First-principles data

Q: What does r2SCAN+D3(BJ) give for Ag2ZrCl6 (space group R-3) ((0001)-plane biaxial strain: +1%)?
A: The E_strain is 0.563 meV/atom and the average in-plane stress (tensile positive) is 0.367 GPa.

Task: estimate the SCAN+rVV10 result for LaTaO4 (lanthanum orthotantalate) (space group I41/a) (+3.6% (001) biaxial strain, out-of-plane dimension fixed).
Answer: E_strain 31.42 meV/atom and average in-plane stress (tensile positive) 9.405 GPa

Q: What does GGA-PBEsol give for B6P2AsSb3 (space group P3m1) (-2.4% biaxial strain in the (10-10) plane, other dimensions held)?
A: The E_strain is 19.00 meV/atom and the average in-plane stress (tensile positive) is -8.981 GPa.

Q: What does r²SCAN give for LiO (space group P-6m2) (+1.5% shear strain between [0001] and [11-20])?
A: The E_strain is 0.068 meV/atom and the shear stress σs is 0.129 GPa.

Q: What does PET-MAD-S 1.6 (machine-learned potential) give for Ge5Si (space group I-4m2) (+1.6% biaxial strain in the (001) plane)?
A: The E_strain is 3.826 meV/atom and the average in-plane stress (tensile positive) is 1.678 GPa.

Q: What does GGA-PBEsol give for Pt2IBr3 (space group P1) ((001)-plane biaxial strain: -2%)?
A: The E_strain is 1.489 meV/atom and the average in-plane stress (tensile positive) is -0.439 GPa.

Task: estimate the PET-OMat-S (machine-learned potential) result for Au2SnSb (space group R-3m) ((11-20)-plane biaxial strain: -0.75%).
Answer: E_strain 0.715 meV/atom and average in-plane stress (tensile positive) -0.655 GPa

Q: What does PET-OMAD-S (machine-learned potential) give for CrB4 (chromium tetraboride) (space group Immm) ((001)-plane biaxial strain: -0.8%)?
A: The E_strain is 1.759 meV/atom and the average in-plane stress (tensile positive) is -4.937 GPa.

Task: estimate the TM result for TaNbSi2C4 (space group P3m1) (-3% biaxial strain in the (10-10) plane).
Answer: E_strain 30.97 meV/atom and average in-plane stress (tensile positive) -14.01 GPa

Q: What does MACE-MPA-0 (machine-learned potential) give for Ag2AlBS4 (space group I-4) ((001)-plane biaxial strain: +0.75%)?
A: The E_strain is 0.535 meV/atom and the average in-plane stress (tensile positive) is 0.595 GPa.

Q: What does rSCAN give for GaAlNP (space group P3m1) (-2.25% uniaxial strain along [11-20], other dimensions held)?
A: The E_strain is 5.184 meV/atom and the σ (uniaxial, tension positive) is -5.003 GPa.

Task: estimate the SCAN result for PtCoO2 (space group R-3m) (+2.4% biaxial strain in the (0001) plane).
Answer: E_strain 16.88 meV/atom and average in-plane stress (tensile positive) 10.86 GPa

Task: estimate the r²SCAN result for Pb2O3 (dilead trioxide) (space group P21/c) (uniaxially strained by +2% along [100]).
Answer: E_strain 2.170 meV/atom and σ (uniaxial, tension positive) 2.186 GPa

Q: What does GGA-PBEsol give for Ba2LaNbO6 (space group I4/m) (uniaxially strained by -1.6% along [100])?
A: The E_strain is 1.555 meV/atom and the σ (uniaxial, tension positive) is -1.970 GPa.

Task: estimate the GGA-PBEsol result for Sn4SSe3 (space group R-3m) (uniaxially strained by -1.2% along [1-100]).
Answer: E_strain 0.683 meV/atom and σ (uniaxial, tension positive) -0.662 GPa

Q: What does GGA-PBEsol give for Ga2B4As3Sb3 (space group P3m1) (+2% (0001) biaxial strain, out-of-plane dimension fixed)?
A: The E_strain is 10.36 meV/atom and the average in-plane stress (tensile positive) is 4.243 GPa.